DFT (r2SCAN) run on Ni₂Al₃ [P-3m1, no. 164], interstitial Br (Brᵢ) diffusion, resting configuration: Br on an Ni site, Ni pushed out, highest-energy saddle for in-plane (001) diffusion, Br bonded to 8 Al and 5 Ni finished: vibrational energy ħω of Br in the fixed host (lower of two modes across the path) = 15 meV, vibrational energy ħω of Br in the fixed host (higher of two modes across the path) = 19 meV
DD-PBE0 on HSE06 geometries run on ZrSiO4 [I41/amd], F on O's site next to a vacancy of Si, charge 0, spin 1/2, about Cs symmetry, nucleus: F with 2 Zr at 2.04 to 2.24 Å, part of the defect, 2.65 Å from the atom with the most spin finished: isotropic ¹⁹F hyperfine coupling a = -7.42 MHz, axial ¹⁹F hyperfine coupling b (A∥ = a + 2b) = 2.17 MHz, net spin on the atom (in its Voronoi cell) = 0.000 electrons
DFT (r2SCAN) run on amorphous oxide with a metal composition of In:Ga:Zn = 1:3:6, O atom (bonded to 2 Ga and 1 Zn; 3.24 Å from the defect) at interstitial H (charge -1; as a hydroxyl; nearest metals Zn at 2.4 Å, In at 2.6 Å, Ga at 2.6 Å, Ga at 2.6 Å and Zn at 2.7 Å) (remark: such values missed their lab check; a learned potential made the glass; metals trap two of the electrons, and in HSE06 such forms are almost never as stable as charge +1) finished: quadrupole coupling C_Q of ¹⁷O = 5.62 MHz, field-gradient asymmetry η = 0.69
rev-vdW-DF2 run on chd adsorbed on Ru(0001) precovered with 2.5 acac per nm², 1.59 nm² cell, acac: acetylacetonate, chd: 1,3-cyclohexadiene (remark: this method missed its lab check on clean surfaces; the clean surface's cell may differ in width) finished: change in adsorption energy from the clean surface (positive if weaker) = 1.11 eV